Ba1 Ca1 O6 Ti2 [Amm2, #38] was studied in TPSS, where its directionally averaged hole effective mass (harmonic mean) equals 1.308 m_0.